Calculations on ZrNi4Al8 [I4/mmm, tetragonal] with r²SCAN yield a mean atomic volume of 13.7 Å³/atom. With GGA-PBE, we obtain for BaPb [Cmcm, orthorhombic] a net magnetic moment μ of 0.00 Bohr magnetons per atom. With VASP (PBE+U), we obtain for Ag(100)|NiO|NiO at −0.6% strain a WF of 3.53 eV, a ΔE_ordering of 45.2 meV and a separation work of 0.429 J/m2. Calculations on the (001) face of MgFe2Ge2 [I4/mmm, tetragonal] with learned potential, on a structure that it relaxed and DFT didn't yield a MLIP adsorption energy E_ads of O at the MLIP-relaxed geometry of -0.05 eV. With GGA-PBEsol, we obtain for Os2Ir2Pt [R-3m, rhombohedral] a calculated band gap Eg of 0.00 eV. Calculations on the (100) face of half-Heusler MgCuSn with r²SCAN yield an E_surf of 1.15 J/m2. With r²SCAN, we obtain for Mg2SiS4 [Fd-3m, cubic] a formation energy from the elements of -1.19 eV atom⁻¹. Calculations on RbYSe2 [R-3m, rhombohedral] with HSE yield a calculated band gap Eg of 2.77 eV. Calculations on CaPd6Sn [P63/mmc, hexagonal] with r²SCAN yield a formation energy from the elements of -0.52 eV atom⁻¹. With GGA-PBE, we obtain for BaLa2Au3Ge3 [P3m1, trigonal] a formation energy from the elements of -0.82 eV atom⁻¹. With r²SCAN, we obtain for Li4MoO5 [P-1, triclinic] a net magnetic moment μ of 0.00 Bohr magnetons per atom. With GGA-PBE, we obtain for SrAlGe [P-6m2, hexagonal] a volumetric mass density of 4.03 g cm⁻³, a decomposition energy ΔEd (compound minus competing phases) of -5 meV atom⁻¹, a cohesive energy of 3.39 eV atom⁻¹ and an electronic DOS g(EF) of 0.43 per eV per atom. With the study of a defect (r2SCAN, against HSE06's band edges), we obtain for the H interstitial (H_i) in BaSrScAlPo5 [Cmc21, orthorhombic] a defect formation energy at mid-gap under the most favorable growth conditions of 1.79 eV. Calculations on ThMnGe [P4/nmm] with GGA-PBE yield a net magnetic moment μ of 0.00 Bohr magnetons per atom. With r2SCAN+rVV10, we obtain for BaPdTeO6 [P312, trigonal] a net magnetic moment μ of 0.00 Bohr magnetons per atom. Calculations on the (110) face of CaAu [I41/amd, tetragonal] with GGA-PBE yield an E_surf of 0.58 J/m2.